Within HSE06 ΔSCF on r2SCAN geometries, an O atom (neighbours Zn at 1.92 Å (which has 4 O), Zn at 2.03 Å (4 O), In at 2.17 Å (6 O), In at 2.23 Å (6 O); 2.58 Å from the defect) at an O vacancy holding one H (charge +1; as H on metal; the missing O was bonded to 1 Ga and 2 Zn; nearest metals Ga at 1.7 Å, Zn at 2.2 Å, Zn at 2.3 Å, Ga at 3.2 Å and Ga at 3.4 Å) in amorphous InGaZnO4 (a-InGaZnO4) (remark: not checked against measurements; a learned potential made the glass; without the cell's charged background, about 0.2 eV higher per unit of positive charge) is found to have an O 1s core-level binding energy shift relative to the O average in the defect-free film of -0.09 eV.